Calculated properties

crystal; symmetry; system; theory; remark; result
rhombohedral Sb2Te3; R-3m; B on Te's site, on the 6c site with 3 Sb neighbours at a mean 3.00 Å; hybrid DFT (HSE06); "a charge may not be stable; a further charge may be stable; this method missed its lab check"; "highest stable charge q -1 e; lowest stable net charge -3 e"
O(2×2)/Ru(0001) surface with hcp-site O at 1/4 ML coverage; -; "Cl atom (in C2H6ClSi; bonded to Si, and to Ru of the surface) of reacted SiMe2Cl2 (split into C2H6ClSi (on O and Ru) and Cl (on Ru)), surface coverage 0.99 nm⁻²"; r²SCAN ΔSCF on r²SCAN+rVV10 geometries; "its lab check passed, but had no case like this; other products may be lower"; Cl 2p3/2 binding energy (referenced to the Fermi level, calibrated to one measured line) 199.55 eV
amorphous InGaZnO_x (In/Ga/Zn molar ratio 5/1/6); -; 30 In atoms, quenched structure 4, no defects; r²SCAN with semicore states; "such values missed their lab check, which had only other elements; a learned potential made the glass"; "site-averaged absolute value of C_Q for ¹¹⁵In (all In sites) 199 MHz; mean indium-115 quadrupolar coupling magnitude C_Q for the 3 atoms with 4 oxygen nearest neighbours 226 MHz; mean indium-115 quadrupolar coupling magnitude C_Q for the 12 atoms with 5 oxygen nearest neighbours 202 MHz; mean indium-115 quadrupolar coupling magnitude C_Q for the 15 atoms with 6 oxygen nearest neighbours 192 MHz"
solid C2H4Cl6Ge2 (SMILES [Cl][Ge]([Cl])([Cl])[CH2][CH2][Ge]([Cl])([Cl])[Cl]); -; molecular solid in P21/c, primitive cell of 2 formula units, assumed to pack like the corresponding silicon compound; rev-vdW-DF2; -; "average Ge-Cl bond distance 2.154 angstrom; average Ge-C bond distance 1.965 angstrom; shortest Cl···Cl contact between neighboring molecules 3.33 angstrom; shortest intermolecular Ge···Cl distance 4.17 angstrom; shortest intermolecular Cl···C distance 3.81 angstrom"
corundum-type gallia; -; Fe(Ga) center; DFT (r2SCAN); -; "number of unpaired electrons in the +2 charge state 3; number of unpaired electrons in the 0 charge state 5; number of unpaired electrons in the -1 charge state 4; local magnetic moment on the Fe atom in charge state +2, within its PAW sphere 2.48 μ_B; local magnetic moment on the Fe atom in charge state 0, within its PAW sphere 4.12 μ_B; local magnetic moment on the Fe atom in charge state -1, within its PAW sphere 3.61 μ_B"
reaction W((CH3)3CN)* → W(CH3C(CH2)(CH3)N)* + H* on Si-terminated tetragonal WSi2(112); -; -; r²SCAN+rVV10//rev-vdW-DF2; the same calculation in rev-vdW-DF2 missed its lab check; activation barrier relative to the adsorbed reactant 1.93 eV
reaction Ti(N(CH3)2)(Cp)* → Ti(N(CH3)2)* + (Cp)* on Si-terminated C54-TiSi2(111); -; -; harmonic transition-state theory on optB88-vdW//rev-vdW-DF2; "the same calculation in rev-vdW-DF2 missed its lab check on barriers; the surface itself rearranges; no saddle, and the path may rise further"; log₁₀(k_−1/s⁻¹), reverse step, per site with θ = 1 for each reacting adsorbate, T = 300 °C 5.1
gas-phase ion-pair formation e⁻ + GaMe(iPr) → GaMe⁺ + iPr⁻ + e⁻; -; -; PBE0-D3(BJ)//ωB97X-D3(BJ); not checked against measurements; thermochemical threshold E_th(0 K) 9.15 eV